We ran DFT-r2SCAN on MgPt2B (P6222, no. 180) and found that its average Bader volume of Mg is 6.0 Å^3, its average Bader volume of Pt is 23.3 Å^3 and its average Bader volume of B is 7.0 Å^3.
When Mg2TiIr2 (Cmmm, no. 65) is calculated with DFT-r2SCAN, the ΔHf is -0.64 eV/atom.
We ran r²SCAN+rVV10 on Y3AlC3 (Pmma, no. 51) and found that its compression modulus is 89 GPa.
When Ag2GeTe3 (Cc, no. 9) is calculated with r²SCAN+rVV10, the electric field gradient Vzz at Ge is -5.70 ×10²¹ V/m², the Ge-site field-gradient asymmetry parameter is 0.88, the unsigned quadrupole coupling constant (QCC) of Ge is 27.0 MHz and the frequency of the uppermost Ge NQR line is 4.20 MHz.